Cu3Au-type Ag₃In, neutral H interstitial defect (Hᵢ), supercell of 32 atoms, under indium-rich conditions by LAK (remark: doubtful: it includes the strain energy of another functional's geometry) => energy of formation 1.18 eV
monoclinic GeSi₂N₄ (Cc, no. 9), neutral N vacancy (V_N) (site 2 of 4), 28-atom supercell, referenced to the pure elements by SevenNet-l3i5 (machine-learned potential) => energy of formation 3.59 eV
InAs (indium(III) arsenide), neutral Li interstitial defect (Liᵢ), supercell of 32 atoms, under indium-rich conditions by DFT-PBEsol => energy of formation -0.20 eV
AlB2-type yttrium diboride, neutral O interstitial defect (Oᵢ), supercell of 24 atoms, under yttrium-rich conditions by DFT-PBE => energy of formation -2.00 eV
Cd2SeTe (P3m1), neutral Se-on-Cd antisite (next to 1 Se and 3 Te), 36-atom cell, from the pure elements by PET-OMAD-S (machine-learned potential) => energy of formation 2.17 eV
Ga3Al4P7 (R3m), neutral Cu interstitial, 42-atom cell, from the pure elements by DFT-PBE (remark: doubtful: it includes the strain energy of another functional's geometry) => energy of formation 1.98 eV
orthorhombic Lu₂YN₃ (Immm, no. 71), neutral Y antisite on the Lu site (Y_Lu), 30-atom supercell, referenced to the pure elements by AM05 (remark: doubtful: it includes the strain energy of another functional's geometry) => energy of formation 0.30 eV
PtSeTe (P3m1), neutral Pt vacancy, 27-atom cell, from the pure elements by PET-OMAD-S (machine-learned potential) => energy of formation 1.77 eV